La3PuBr12 (P-6) | BEEF-vdW | maximum atom-resolved spin moment: 5.046 μ_B
CuAlSTe (I212121) | revTPSS | calculated largest energy gap near the Fermi level: 0.870 eV | calculated E$_{gap}$ (HOMO-LUMO): 0.870 eV
Ta$_2$Ru$_3$IrAl$_2$ (P4mm), (110) facet, 4.3 Å film | HSE06 hybrid DFT | N(E) within ~0.2 eV of E$_F$: 0.479 states/eV per atom
Rh$_3$Al (I4/mmm), (100) facet, 7.6 Å film | HSE06 hybrid DFT | WF: 4.86 eV